crystal & space group & case & theory & formation enthalpy [eV atom⁻¹] & experiment \\
\hline
Ti2AsSe2 & R-3m & - & r2SCAN+rVV10 & -1.19 & - \\
KC4N3 & R-3c & - & r2SCAN & 0.09 & - \\
NaInS & P4/nmm & - & r2SCAN & -0.70 & - \\
Cs3Lu2Cl9 & P-3m1 & - & r2SCAN & -2.52 & - \\
wurtz-stannite Cu2CdSiSe4 & - & - & HSE06 & -0.53 & - \\
PtTeCl & Pnma & - & HSEsol & -0.50 & - \\
Na4Rh9Tl2Pb5 & P6/mmm & no spin & r2SCAN & -0.06 & - \\
SiBr2Cl & C2/m & - & r2SCAN+D4 & -1.01 & - \\
MnNiSn4 & I4/mcm & - & r2SCAN+rVV10 & -0.02 & - \\
molybdenum triiodide & P6_3/mcm & - & r2SCAN+U & -0.48 & MoI3 (phase not stated): formation enthalpy = -113 kJ/mol \\
cobalt fluoride & C2/m & - & r2SCAN+U & -2.31 & CoF2 (P42/mnm): formation enthalpy = -159 kcal/mol (single crystal, 298 K) \\
Cs3Rb3SeS2 & P-62m & - & r2SCAN+rVV10 & -1.28 & - \\